Calculated properties

## ZnSc$_2$O$_4$ (Fd$\bar{3}$m, cubic)
DFT-PBEsol results
effective mass of electrons: 0.43 m₀

## Al4B3P7 (Cm), -0.5% biaxial strain in the (001) plane
PBE+D3 results
remark: doubtful
effective mass of electrons: 0.41 m₀

## ZrSnGeSi$_3$N$_8$ (R3m, rhombohedral), -1.2% [0001] uniaxial strain
DFT-r2SCAN results
effective mass of electrons: 0.25 m₀

## InGaO$_3$ (R32, rhombohedral)
DFT-PBE results
effective mass of electrons: 0.18 m₀

## YInN$_2$ (Cmmm, orthorhombic)
DFT-PBEsol results
effective mass of electrons: 0.14 m₀

## InGaAl₂O₆ (R3), at 5 GPa
rSCAN results
effective mass of electrons: 0.33 m₀

## HfZrSn$_2$S$_8$ (Pm, monoclinic), biaxial ε$_∥$ = -2%, (001) plane
PBE+D3(BJ) results
effective mass of electrons: 0.67 m₀

## GeInSb3S7 (P3m1)
LDA (VWN) results
effective mass of electrons: 0.22 m₀

## pyrochlore Pb$_2$Nb$_2$O$_7$
DFT-PBEsol results
effective mass of electrons: 0.90 m₀

## ordered Sc$_{0.75}$In$_{0.25}$N (Cmmm, orthorhombic), +2.4% biaxial (001) strain at constant perpendicular cell length
DFT (LDA) results
effective mass of electrons: 0.27 m₀

## GeSi$_5$ (Pmma, orthorhombic), -0.8% [010] uniaxial strain
DFT-PBE results
remark: doubtful
effective mass of electrons: 0.27 m₀

## ordered Hf$_{0.25}$Zr$_{0.75}$O$_2$ (C2/m, monoclinic)
DFT-PBE results
remark: doubtful
effective mass of electrons: 0.82 m₀

## CdHgCo4O8 (F-43m)
revPBE results
effective mass of electrons: 0.81 m₀

## NaLaTi2O6 (Pmm2), at 10 GPa
DFT-PBE results
remark: doubtful
effective mass of electrons: 0.55 m₀

## HfGeTe$_4$ (Cmc2$_1$, orthorhombic)
DFT-PBE results
effective mass of electrons: 0.36 m₀

## CuAlCl$_4$ (P2/m, monoclinic), -1.2% [100] uniaxial strain
DFT (LDA) results
effective mass of electrons: 0.42 m₀

## ordered CdS$_{0.75}$Se$_{0.25}$ (P3m1, trigonal)
DFT-PBE results
effective mass of electrons: 0.10 m₀

## CSi2O6 (C222)
SCAN results
effective mass of electrons: 0.54 m₀

## 3C-SiC (F-43m), +2.4% uniaxial strain along [001], other dimensions held
GLLB-SC results
effective mass of electrons: 0.31 m₀
measured: unstrained SiC (zincblende, F-43m): electron mass 0.31 m_e

## Pb$_2$HfTiO$_6$ (P4mm, tetragonal)
DFT-PBE results
remark: doubtful
effective mass of electrons: 1.07 m₀

## AlNbO$_4$ (P$\bar{4}$m2, tetragonal), at p = 10 GPa
DFT-PBEsol results
remark: doubtful
effective mass of electrons: 0.71 m₀

## bütschliite K$_2$CaC$_2$O$_6$
DFT-r2SCAN results
effective mass of electrons: 0.86 m₀

## YScGa4N6 (Cm), +1.6% biaxial strain in the (100) plane, other dimensions held
DFT-PBEsol results
effective mass of electrons: 0.40 m₀

## ordered GeS$_{0.5}$Se$_{0.5}$ (Pmn2$_1$, orthorhombic), biaxial ε$_∥$ = -1.6%, (010) plane
DFT (LDA) results
effective mass of electrons: 0.28 m₀

## KAg$_2$PS$_4$ (I$\bar{4}$2m, tetragonal), at p = 4 GPa
DFT-PBEsol results
effective mass of electrons: 0.23 m₀

## RbPbI2Br (Pmmm), at 8 GPa
DFT (LDA) results
remark: doubtful: the gap is so narrow that the bands may be inverted
effective mass of electrons: 0.20 m₀

## LiBiSn$_2$O$_6$ (P4/mmm, tetragonal)
mBJ results
effective mass of electrons: 0.40 m₀

## BaSnCl4 (R-3m)
GLLB-SC results
remark: doubtful
effective mass of electrons: 0.92 m₀

## Sn$_2$Ge$_2$SeTe$_3$ (Cm, monoclinic), +0.8% [001] uniaxial strain
DFT-r2SCAN results
effective mass of electrons: 0.18 m₀

## Mg2SnGeO6 (R3), -0.8% uniaxial strain along [1-100]
vdW-DF-C09 results
effective mass of electrons: 0.30 m₀

## Cd$_6$SeTe$_5$ (P3m1, trigonal)
optB88-vdW results
effective mass of electrons: 0.05 m₀

## PbSnOCl$_2$ (Pmmn, orthorhombic)
DFT-PBEsol results
effective mass of electrons: 0.35 m₀